Simulation summary

r2SCAN meta-GGA run on CaAg5 in F-43m finished: intensity reflection coefficient at 450 nm = 66 %, intensity reflection coefficient at 550 nm = 74 %, intensity reflection coefficient at 633 nm = 78 %, intensity reflection coefficient at 650 nm = 79 %
r²SCAN shifted to the HSE06 gap + SOC run on KPb₂LaBr₈ in P2/m finished: long-wavelength limit of the optical refractive index n_∞ = 1.99, clamped-ion dielectric permittivity ε(∞) = 3.98, real refractive index (589 nm) = 2.09, optical birefringence (λ → ∞) = 0.062, 589 nm birefringence = 0.071, Abbe number = 14